Simulation summary

rhombohedral Ag2SnCl6 (space group R-3), ε_biax = -1% in the (0001) plane / r2SCAN+D3(BJ) / lattice constant a 6.578 Å / density 4.267 g/cm³ / mean distance to the nearest neighbour 2.489 Å / shortest distance from Cl to its first shell of neighbours 2.453 Å / longest distance from Cl to its first shell of neighbours 2.926 Å / strain normal to the (0001) plane 0.609 %